Simulation summary

non-crystalline In–Ga–Zn oxide with [In]:[Ga]:[Zn] = 2:1:2, In atom (neighbours O at 2.09, 2.10, 2.12, 2.16 and 2.20 Å; nearest metal Zn at 3.01 Å; 4.8 Å from the defect) at an O vacancy (charge +1; the missing O was bonded to 2 Ga and 1 Zn; nearest metals Ga at 1.6 Å, Ga at 1.9 Å, Zn at 2.1 Å, Zn at 3.0 Å and In at 3.2 Å) by HSE06 on r2SCAN geometries (remark: a learned potential made the glass; this form is never the stable one in HSE06) -> net s spin on the atom (in its PAW sphere) 0.002 electrons, net p spin on the atom (in its PAW sphere) 0.002 electrons, net d spin on the atom (in its PAW sphere) 0.001 electrons
non-crystalline In–Ga–Zn oxide with [In]:[Ga]:[Zn] = 1:3:6, Ga atom (neighbours O at 1.92, 1.92, 1.94, 1.95 and 1.97 Å; nearest metal Ga at 2.84 Å; 4.21 Å from the defect) at an O vacancy (charge +1; the missing O was bonded to 1 Ga and 3 Zn; nearest metals Ga at 1.6 Å, Zn at 2.0 Å, Zn at 2.0 Å, Zn at 2.6 Å and Zn at 3.5 Å) by HSE06 on r2SCAN geometries (remark: a learned potential made the glass; this form is never the stable one in HSE06) -> net s spin on the atom (in its PAW sphere) 0.002 electrons, net p spin on the atom (in its PAW sphere) 0.002 electrons, net d spin on the atom (in its PAW sphere) 0.002 electrons
non-crystalline In–Ga–Zn oxide with [In]:[Ga]:[Zn] = 1:4:1, O atom (neighbours Ga at 1.86 Å (which has 5 O), Ga at 1.88 Å (3 O), In at 2.08 Å (5 O); 3.38 Å from the defect) at an O vacancy holding one H (charge 0; as H on metal; the missing O was bonded to 1 In, 1 Ga and 1 Zn; nearest metals Ga at 1.7 Å, In at 1.8 Å, Zn at 2.1 Å, Ga at 3.5 Å and Zn at 3.6 Å) by LAK on r2SCAN geometries (remark: a learned potential made the glass; it may ionize in a larger cell; this form is never the stable one in HSE06) -> net s spin on the atom (in its PAW sphere) 0.005 electrons, net p spin on the atom (in its PAW sphere) 0.039 electrons
InGaZnO$_{4}$ quenched into the amorphous state at 270 K ps⁻¹, In atom (neighbours O at 2.13, 2.15, 2.19 and 2.21 Å; nearest metal Zn at 3.01 Å; 1.92 Å from the defect) with the most spin in its sphere at an O vacancy (charge +1; the missing O was bonded to 1 In and 2 Zn; nearest metals Zn at 1.7 Å, In at 1.9 Å, Zn at 2.3 Å, In at 3.3 Å and Zn at 3.3 Å) by LAK on r2SCAN geometries (remark: a learned potential made the glass; it may ionize in a larger cell; this form is never the stable one in HSE06) -> net s spin on the atom (in its PAW sphere) 0.134 electrons, net p spin on the atom (in its PAW sphere) 0.079 electrons, net d spin on the atom (in its PAW sphere) 0.004 electrons
non-crystalline In–Ga–Zn oxide with [In]:[Ga]:[Zn] = 1:2:1, Zn atom (neighbours O at 1.94, 1.97, 2.01 and 2.05 Å; nearest metal In at 2.96 Å; 4.77 Å from the defect) at an O vacancy (charge +1; the missing O was bonded to 1 In, 1 Ga and 1 Zn; nearest metals Ga at 2.0 Å, Zn at 2.0 Å, In at 2.9 Å, Ga at 3.1 Å and Ga at 3.2 Å) by r²SCAN (remark: a learned potential made the glass; this form is never the stable one in HSE06) -> net s spin on the atom (in its PAW sphere) 0.003 electrons, net p spin on the atom (in its PAW sphere) 0.003 electrons, net d spin on the atom (in its PAW sphere) 0.001 electrons
non-crystalline Ga-Zn oxide of metal composition Ga:Zn = 1:5, Ga atom (neighbours O at 1.84, 1.90 and 1.92 Å; H at 1.57 Å; nearest metal Zn at 2.81 Å; 1.57 Å from the defect) at an O vacancy holding one H (charge 0; as H on metal; the missing O was bonded to 1 Ga and 2 Zn; nearest metals Ga at 1.6 Å, Zn at 2.1 Å, Zn at 2.9 Å, Zn at 3.1 Å and Zn at 3.5 Å) by HSE06 on r2SCAN geometries (remark: a learned potential made the glass; this form is never the stable one in HSE06) -> net s spin on the atom (in its PAW sphere) 0.001 electrons, net p spin on the atom (in its PAW sphere) 0.005 electrons, net d spin on the atom (in its PAW sphere) 0.000 electrons
non-crystalline Ga-Zn oxide of metal composition Ga:Zn = 1:1, Ga atom (neighbours O at 1.85, 1.91 and 1.92 Å; nearest metal Ga at 2.91 Å; 1.83 Å from the defect) with the most spin in its sphere at an O vacancy (charge +1; the missing O was bonded to 1 Ga and 3 Zn; nearest metals Ga at 1.8 Å, Zn at 2.1 Å, Zn at 2.7 Å, Ga at 2.8 Å and Zn at 3.1 Å) by LAK on r2SCAN geometries (remark: a learned potential made the glass; this form is never the stable one in HSE06) -> net s spin on the atom (in its PAW sphere) 0.153 electrons, net p spin on the atom (in its PAW sphere) 0.124 electrons, net d spin on the atom (in its PAW sphere) 0.004 electrons
amorphous In-Ga-Zn oxide (In:Ga:Zn = 1:3:2), Zn atom (neighbours O at 1.88, 1.92 and 2.03 Å; nearest metal Ga at 2.85 Å; 2.11 Å from the defect) at an O vacancy (charge +1; the missing O was bonded to 2 In and 2 Zn; nearest metals In at 2.0 Å, Zn at 2.1 Å, Zn at 2.3 Å, In at 2.8 Å and Zn at 3.2 Å) by r²SCAN (remark: a learned potential made the glass; this form is never the stable one in HSE06) -> net s spin on the atom (in its PAW sphere) 0.012 electrons, net p spin on the atom (in its PAW sphere) 0.016 electrons, net d spin on the atom (in its PAW sphere) 0.010 electrons
non-crystalline In-Ga oxide of metal composition In:Ga = 1:2, O atom (neighbours Ga at 1.89 Å (which has 4 O), Ga at 1.95 Å (4 O), Ga at 2.11 Å (4 O), In at 2.38 Å (6 O); 2.81 Å from the defect) at an O vacancy (charge +1; the missing O was bonded to 2 In and 1 Ga; nearest metals Ga at 1.9 Å, In at 2.7 Å, Ga at 3.0 Å, Ga at 3.2 Å and In at 3.2 Å) by r²SCAN (remark: a learned potential made the glass; it may ionize in a larger cell; this form is never the stable one in HSE06) -> net s spin on the atom (in its PAW sphere) 0.009 electrons, net p spin on the atom (in its PAW sphere) 0.054 electrons
amorphous In-Zn oxide (In:Zn = 1:3), Zn atom (neighbours O at 1.93, 1.95 and 1.98 Å; nearest metal Zn at 2.85 Å; 1.58 Å from the defect) at an O vacancy (charge +1; the missing O was bonded to 1 In and 3 Zn; nearest metals Zn at 1.6 Å, In at 2.1 Å, Zn at 2.1 Å, Zn at 2.5 Å and Zn at 3.1 Å) by r²SCAN (remark: a learned potential made the glass; it may ionize in a larger cell; this form is never the stable one in HSE06) -> net s spin on the atom (in its PAW sphere) 0.031 electrons, net p spin on the atom (in its PAW sphere) 0.031 electrons, net d spin on the atom (in its PAW sphere) 0.009 electrons
amorphous In-Ga-Zn oxide (In:Ga:Zn = 2:1:3), O atom (neighbours Zn at 2.01 Å (which has 4 O), In at 2.10 Å (5 O), In at 2.12 Å (3 O); 2.85 Å from the defect) at an O vacancy (charge +1; the missing O was bonded to 1 In and 2 Zn; nearest metals In at 1.4 Å, Zn at 2.5 Å, Zn at 2.8 Å, In at 3.0 Å and Zn at 3.2 Å) by HSE06 on r2SCAN geometries (remark: a learned potential made the glass; this form is never the stable one in HSE06) -> net s spin on the atom (in its PAW sphere) 0.008 electrons, net p spin on the atom (in its PAW sphere) 0.066 electrons
non-crystalline In-Zn oxide of metal composition In:Zn = 1:5, O atom (neighbours Zn at 1.98 Å (which has 4 O), Zn at 2.03 Å (4 O), In at 2.11 Å (3 O), In at 2.34 Å (5 O); 3.35 Å from the defect) at an O vacancy holding one H (charge 0; as H on metal; the missing O was bonded to 1 In and 2 Zn; nearest metals In at 1.7 Å, Zn at 2.2 Å, Zn at 2.5 Å, Zn at 2.6 Å and Zn at 3.1 Å) by HSE06 on r2SCAN geometries (remark: a learned potential made the glass; this form is never the stable one in HSE06) -> net s spin on the atom (in its PAW sphere) 0.003 electrons, net p spin on the atom (in its PAW sphere) 0.052 electrons